First-principles data

optB88-vdW//r²SCAN+rVV10 gives the reaction [C6H4N3]* + HfCp(NMe2)3 → NMe2* + [C6H4N3]Hf(C5H5)(NMe2)2* (HfCp(NMe2)3 = (cyclopentadienyl)tris(dimethylamido)hafnium) at a full inhibitor layer of benzotriazole (bound by benzotriazole → C6H4N3* + ½ H2; 4.7 per nm²) on bare (111) face of copper (simulation cell cross-section 1.48 nm²) (remark: not checked against measurements; a structure isn't fully relaxed; a surface atom is drawn up, over an unknown barrier; from a constrained structure, not a true saddle) an E<sub>TS</sub> − E(separated reactants) of 5.85 eV and a barrier height measured from the adsorbed state of 6.67 eV.

ωB97M-V//r²SCAN+rVV10 gives the reaction O-H* + HfCp2Me2 → O-Hf(C5H5)2Me* + CH4 (HfCp2Me2 = bis(cyclopentadienyl)dimethylhafnium) at a full inhibitor layer of bis(dimethylamino)dimethylsilane (bound by SiMe2(NMe2)2 + H* → SiC4H12N* + C2H7N; 1.7 per nm²) on amorphous HfO<sub>2</sub> with 6.7×10¹⁴ OH/cm² (simulation cell cross-section 1.19 nm²) (remark: not checked against measurements; one patch of a glass that a learned potential made) an E<sub>TS</sub> − E(separated reactants) of 1.31 eV, a barrier height measured from the adsorbed state of 2.06 eV, a change in transition-state energy on inhibition, inhibited minus uninhibited, most favourable site on each surface of 1.64 eV, a ΔE<sub>rxn</sub> (separated reactants → adsorbed products) of -0.75 eV and an overall reaction energy, separated reactants to separated products of -0.77 eV.

optB88-vdW//r²SCAN+rVV10 gives the reaction [C5H9O2]* + MoO2Cl2 → Cl* + [C5H9O2]MoO2Cl* at a full inhibitor layer of pivalic acid (bound by tBuCOOH → C5H9O2* + ½ H2; 3.9 per nm²) on clean TiN(100) (simulation cell cross-section 1.78 nm²) (remark: not checked against measurements; from a constrained structure, not a true saddle; its electronic state is in doubt; the reference layer relaxed to a lower form) an E<sub>TS</sub> − E(separated reactants) of 2.81 eV.

optB88-vdW//r²SCAN+rVV10 predicts that the reaction O-H* + MoF6 → O-MoF5* + HF on Cu<sub>2</sub>O(100) with 5.6×10¹⁴ cm⁻² bridging OH (copper native oxide model) (simulation cell cross-section 1.43 nm²) (remark: r2SCAN+rVV10 missed its lab check on barriers; a spin crossing wasn't calculated) has an E<sub>TS</sub> − E(separated reactants) of -0.68 eV.

r²SCAN+rVV10 gives the reaction Ru(dmpd)2 → C14H21Ru* + H* (by C-H scission; Ru(dmpd)2 = bis(2,4-dimethylpentadienyl)ruthenium) at a full inhibitor layer of acetic acid (bound by AcOH → C2H3O2* + ½ H2; 7.6 per nm²) on bare Ru(0001) (1.57 nm² cell) (remark: not checked against measurements; from a constrained structure, not a true saddle; the inhibitors move aside, over an unknown barrier) an E<sub>TS</sub> − E(separated reactants) of 4.06 eV, a barrier height measured from the adsorbed state of 4.59 eV and a change in transition-state energy on inhibition, inhibited minus uninhibited, most favourable site on each surface of 7.71 eV.

optB88-vdW//r²SCAN+rVV10 gives the reaction Mo(cht)(CO)3 → Mo(cht)(CO)2* + CO (Mo(cht)(CO)3 = tricarbonyl(cycloheptatriene)molybdenum) at a full inhibitor layer of butylphosphonic acid (bound by BuPO3H2 + OH* → PC4H10O3* + H2O; 5.4 per nm²) on amorphous Al<sub>2</sub>O<sub>3</sub> with 7.2×10¹⁴ OH/cm² (simulation cell cross-section 1.11 nm²) (remark: not checked against measurements; from a constrained structure, not a true saddle; one patch of a glass that a learned potential made; the reference layer relaxed to a lower form; the slab has a lower form) an E<sub>TS</sub> − E(separated reactants) of 13.06 eV, a barrier height measured from the adsorbed state of 14.02 eV and a change in transition-state energy on inhibition, inhibited minus uninhibited, most favourable site on each surface of 12.91 eV.

PBE0-D3(BJ) on r²SCAN+rVV10 geometries predicts that the reaction Si-Si + H2 → Si-H + H-Si of one molecule with one Si-Si bond in hydrogenated amorphous silicon carbide (SiC:H) with 42% H (modelled as Si40C44H60) (at one 2.4 Å bond picked for a low transition state, with the attacked Si bonded to 3 C and 1 Si, and the leaving Si to 3 C and 1 Si at angles of 96°, 101° and 118° to the bond) (remark: barely checked against measurements; the glass is a bond-switching model; other bonds change too; probably about 0.2 eV too low, to judge by coupled cluster on molecules; the highest of 2 saddles) has a barrier height ΔE‡ relative to the infinitely separated molecule and glass of 1.93 eV and a transition-state energy above the molecule's lowest state beside the bond of 2.06 eV.

optB88-vdW//r²SCAN+rVV10 predicts that the reaction O-H* + HfCl4 → O-HfCl3* + HCl at a full inhibitor layer of (dimethylamino)trimethylsilane (bound by SiMe3(NMe2) + H* → SiC3H9* + C2H7N; 3.0 per nm²), less one molecule per cell, on hydroxylated monoclinic ZrO2(-111), with 4.5 bridging OH per nm² (1.33 nm² cell) (remark: not checked against measurements) has an E<sub>TS</sub> − E(separated reactants) of -1.39 eV, a barrier height measured from the adsorbed state of 0.57 eV, a change in transition-state energy on inhibition, inhibited minus uninhibited, most favourable site on each surface of 0.72 eV, a ΔE<sub>rxn</sub> (separated reactants → adsorbed products) of -1.81 eV and an overall reaction energy, separated reactants to separated products of -1.49 eV.

r²SCAN+rVV10 gives the reaction MoCl5 → MoCl4* + Cl* at a full inhibitor layer of benzaldehyde (bound by benzaldehyde → C7H5O* + ½ H2; 2.0 per nm²) on bare (110) face of tungsten (simulation cell cross-section 1.48 nm²) (remark: not checked against measurements; an unconfirmed saddle; other bonds change too; the inhibitors move aside, over an unknown barrier) an E<sub>TS</sub> − E(separated reactants) of -0.96 eV, a barrier height measured from the adsorbed state of 1.43 eV and a change in transition-state energy on inhibition, inhibited minus uninhibited, most favourable site on each surface of 5.80 eV.

r²SCAN+rVV10 gives the reaction [C5H7O2]* + Ru(tmm)(CO)3 → [C5H7O2]Ru(tmm)(CO)2* + CO (Ru(tmm)(CO)3 = tricarbonyl(trimethylenemethane)ruthenium) at a full inhibitor layer of acetylacetone (enol) (bound by Hacac + NH2* → C5H7O2* + NH3; 3.4 per nm²) on a-Si<sub>3</sub>N<sub>4</sub> with 4.3 NH<sub>2</sub>/nm² and 4.3 NH/nm² (simulation cell cross-section 1.16 nm²) (remark: not checked against measurements; from a constrained structure, not a true saddle; its edge-sharing tetrahedra may be unusually reactive; one patch of a glass that a learned potential made; the slab has a lower form) an E<sub>TS</sub> − E(separated reactants) of 1.41 eV and a barrier height measured from the adsorbed state of 1.89 eV.

r²SCAN+rVV10 gives the etch step (*O)3SiF + HF(g) + HF(g) → (*O)2SiF2 + *OH + HF(g) (HF breaking the Si-O back bond, with a second HF as the proton's relay) on amorphous SiO<sub>2</sub> with a free OH density of 1.4 nm⁻² (Si site with initial bond lengths Si-F 1.58 Å and Si-O 1.62, 1.64, 1.66 Å, breaking the 1.66 Å bond, 1.45 nm² cell) (remark: this method missed its lab check on barriers; one patch of a glass that a learned potential made; one site of one small amorphous model; the surface is metastable, as it has a lower form) a relative TS energy (separated reactants = 0) of -0.40 eV and an energy barrier for the back reaction from the adsorbed product complex of 1.89 eV.

optB88-vdW//r²SCAN+rVV10 predicts that the reaction [C4H9O3P]H* + Hf(NMe2)4 → [C4H9O3P]Hf(NMe2)3* + HNMe2 (Hf(NMe2)4 = tetrakis(dimethylamido)hafnium) at a full inhibitor layer of butylphosphonic acid (bound by BuPO3H2 + OH* → PC4H10O3* + H2O; 4.7 per nm²), less one molecule per cell, on amorphous Ta<sub>2</sub>O<sub>5</sub> with 4.7×10¹⁴ OH/cm² (simulation cell cross-section 1.27 nm²) (remark: not checked against measurements; one patch of a glass that a learned potential made; the reference layer relaxed to a lower form; the slab has a lower form) has an E<sub>TS</sub> − E(separated reactants) of -1.18 eV, a barrier height measured from the adsorbed state of 0.02 eV, a ΔE<sub>rxn</sub> (separated reactants → adsorbed products) of -2.10 eV and an overall reaction energy, separated reactants to separated products of -1.53 eV.

PBE0-D3(BJ) on r²SCAN+rVV10 geometries predicts that the reaction Si-O + H2 → Si-H + H-O of one molecule with one Si-O bond in amorphous SiO<sub>2</sub> network averaging 1/6 OH group per Si atom (model stoichiometry Si<sub>36</sub>O<sub>75</sub>H<sub>6</sub>) (a single 1.63 Å bond, picked for its low product energy, between the attacked Si (bound to 4 O) and the leaving O (bound to 2 Si, bond angle 125°)) (remark: barely checked against measurements; the glass is a bond-switching model; probably about 0.2 eV too low, to judge by coupled cluster on molecules) has a barrier height ΔE‡ relative to the infinitely separated molecule and glass of 2.46 eV and a transition-state energy above the molecule's lowest state beside the bond of 2.27 eV.

r²SCAN on r²SCAN+rVV10 geometries predicts that the reaction Si-O + HCl → Si-Cl + H-O of one molecule with one Si-O bond in Si<sub>32</sub>C<sub>16</sub>O<sub>48</sub>H<sub>32</sub> supercell representing OSG (SiCOH) with one CH<sub>2</sub> bridge per three oxygen bridges (attack on Si bonded to 2 O and 2 C, cleaving one 1.63 Å bond to O that bridges 2 Si at 134°, site chosen for low TS energy) (remark: barely checked against measurements; the glass is a bond-switching model; probably about 0.2 eV too low, to judge by coupled cluster on molecules; the attacked bond doesn't fully break) has a barrier height ΔE‡ relative to the infinitely separated molecule and glass of 1.12 eV and a transition-state energy above the molecule's lowest state beside the bond of 1.34 eV.

optB88-vdW//r²SCAN+rVV10 gives the reaction MoO2Cl2 → MoO2Cl* + Cl* at a full inhibitor layer of pivalic acid (bound by tBuCOOH → C5H9O* + O* + ½ H2; 2.6 per nm²) on bare (110) face of molybdenum (simulation cell cross-section 1.54 nm²) (remark: not checked against measurements; the top may be a constrained point on the way into the layer) an E<sub>TS</sub> − E(separated reactants) of -0.07 eV.

r²SCAN on r²SCAN+rVV10 geometries gives the reaction La-O + H2O → La-OH + H-O of one molecule with one La-O bond in amorphous LaAlO<sub>3</sub> network (min. found across such bonds) (remark: barely checked against measurements; a learned potential made the glass; probably about 0.2 eV too low, to judge by coupled cluster on molecules; the search is unsure in glasses with a metal; the molecule may have easier ways to react; the attacked bond doesn't fully break) a barrier height ΔE‡ relative to the infinitely separated molecule and glass of -0.64 eV.

optB88-vdW//r²SCAN+rVV10 gives the reaction [C2H3O2]* + Ru(tmm)(CO)3 → [C2H3O2]Ru(tmm)(CO)2* + CO (Ru(tmm)(CO)3 = tricarbonyl(trimethylenemethane)ruthenium) at a full inhibitor layer of acetic acid (bound by AcOH → C2H3O2* + H*; 3.2 per nm²) on clean (001) surface of C54-TiSi<sub>2</sub> (simulation cell cross-section 1.57 nm²) (remark: not checked against measurements; the slab has a lower form) an E<sub>TS</sub> − E(separated reactants) of 0.88 eV, a barrier height measured from the adsorbed state of 1.76 eV, a ΔE<sub>rxn</sub> (separated reactants → adsorbed products) of -0.62 eV and an overall reaction energy, separated reactants to separated products of 0.45 eV.